Calculated properties

Crystal	Symmetry	System	Functional	Result
TiNbNiSi3	Amm2	-	PBEsol	density of states within about 0.2 eV of the Fermi level 0.615 states/eV per atom
Pt3Ni5	I-4m2, no. 119	-	LDA	magnetic moment 0.52 μB per atom
Na2LaReN4	I-4, no. 82	-	PBEsol	volume 17.4 Å³ per atom
Sc4PtNi2Sn	R-3m	-	PBEsol	density of states within about 0.2 eV of the Fermi level 0.717 states/eV per atom; shear modulus (Hill average) 32.36 GPa; Young's modulus (Hill average) 88.73 GPa; elastic constant C11 159.1 GPa; elastic constant C12 103.9 GPa; elastic constant C13 81.94 GPa
WIr2Co	Amm2, no. 38	-	r2SCAN	volume 13.7 Å³ per atom
BaYPdNiO5	P4mm, no. 99	at 5 GPa	MACE-MPA-0 (machine-learned potential)	volume 13.1 Å³ per atom
CdZn5Se4Te2	P31m	-1.6% biaxial strain in the (0001) plane	LDA	hole mass (harmonic mean over directions) 0.213 m_e
In4Al2NAs5	P3m1, no. 156	-	PBEsol	lowest optical phonon at the zone centre (negative if imaginary) 26.79 cm⁻¹
zirconium trisulfide	P2_1/m, no. 11	-	HSE06+D3	shortest distance from Zr to its first shell of neighbours 2.595 Å; longest distance from Zr to its first shell of neighbours 2.715 Å
Ti7CoCu8	Pmm2, no. 25	+3% uniaxial strain along [001], other dimensions held	MACE-MPA-0 (machine-learned potential)	energy relative to the unstrained cell 6.483 meV/atom; uniaxial stress, positive in tension 4.688 GPa
MnCoPtAl	F-43m, no. 216	-	SevenNet-l3i5 (machine-learned potential)	longitudinal speed of sound in a polycrystal 4.419 km/s; transverse speed of sound in a polycrystal 1.496 km/s; elastic Debye temperature 213.5 K
TiWMoCo	Imm2, no. 44	+1% uniaxial strain along [010]	PBEsol	volume 14.3 Å³ per atom